First-principles data

Q: What does SevenNet-0 (machine-learned potential) give for tetragonal Ti2NbHfO8 in No. 89 (under biaxial strain of -2.4% in the (100) plane) (remark: doubtful: the cells may differ in a second way, such as a distortion that only some of them made, so their differences needn't come from the stated change)?
A: The total energy per atom referenced to zero strain is 6.917 meV atom⁻¹ and the ⟨σ∥⟩ (tension positive) is -7.586 GPa.

Task: estimate the SevenNet-l3i5 (machine-learned potential) result for CsCl-type AuMn (+3% biaxial (111) strain at constant perpendicular cell length).
Answer: total energy per atom referenced to zero strain 27.91 meV atom⁻¹ and ⟨σ∥⟩ (tension positive) 8.457 GPa

Task: estimate the PET-OMat-S (machine-learned potential) result for hexagonal VN in No. 194 (under biaxial strain of +0.5% in the (0001) plane).
Answer: total energy per atom referenced to zero strain 0.937 meV atom⁻¹ and ⟨σ∥⟩ (tension positive) 3.438 GPa

Q: What does MACE-MPA-0 (machine-learned potential) give for trigonal MnCdTe2 in No. 164 (uniaxial [0001] strain of -3%, laterally clamped)?
A: The total energy per atom referenced to zero strain is 5.581 meV atom⁻¹ and the σ_uniaxial (tensile > 0) is -2.266 GPa.

Task: estimate the PBEsol result for an isolated sheet of PtSn2S2Se4 (under an in-plane biaxial strain of +3.2%).
Answer: total energy per atom referenced to zero strain 20.61 meV atom⁻¹ and average in-plane stress (tensile positive) 2.532 N/m

Task: estimate the GFN1-xTB (tight binding) result for In5P3As2 in R3m (+1% uniaxial strain along [0001]).
Answer: total energy per atom referenced to zero strain 0.611 meV atom⁻¹ and σ_uniaxial (tensile > 0) 0.739 GPa

Q: What does LDA give for Ge2SbAlTe5 in P3m1 (+1% biaxial strain in the (0001) plane)?
A: The total energy per atom referenced to zero strain is 1.571 meV atom⁻¹ and the ⟨σ∥⟩ (tension positive) is 0.903 GPa.

Q: What does PET-OMat-S (machine-learned potential) give for monoclinic ordered Cd0.25Zn0.75Te in No. 8 (under biaxial strain of -2.25% in the (001) plane)?
A: The total energy per atom referenced to zero strain is 6.377 meV atom⁻¹ and the ⟨σ∥⟩ (tension positive) is -1.493 GPa.